Calculated properties

ordered Rb0.5K2.5As (P3m1), (11-20)-oriented surface, 14.4 Å thick film; DFT-r2SCAN; calculated smallest direct gap 0.212 eV
BeZnSe2 (P-4m2), neutral Be_i, supercell size: 32 atoms; DFT-r2SCAN; calculated largest spacing between adjacent energy levels near the Fermi level 1.340 eV; calculated energy gap between occupied and unoccupied states 0.908 eV
AgCuGeSe3 (Cc), (010)-oriented surface, 12.1 Å thick film; DFT-HSE06; E_vac − E_VBM 5.6 eV
Ti2WMoTe8 (Pmm2); DFT-HSE06; DOS within ~0.4 eV of EF 0.420 states/eV per atom